DFT results

Formula	Space group	System	Theory	Remark	Result
RuTi	-	(110) thin film, approximately 9 Å thick, with Ir on the outermost Ru sites	LDA	-	mean distance to the nearest neighbour 2.573 Å; height between the outermost atoms 6.655 Å; distance from a replaced site to the nearest atom of the rest of the film 2.524 Å
(001)-oriented NiSeS surface	P21/c, No. 14	8.6-Å-thick slab	PET-OMat-S (machine-learned potential)	-	surface energy 0.2 J/m²
GeSb2Se2Te2	-	neutral point defect Te_Se (3-fold site) in a sheet, supercell of 28 atoms	GGA-PBEsol	doubtful	ionization potential 5.5 eV
Li3Zn	Fm-3m, No. 225	point defect Bi_Zn, 1/8 substitution	GGA-PBEsol	-	substitution energy -1.8 eV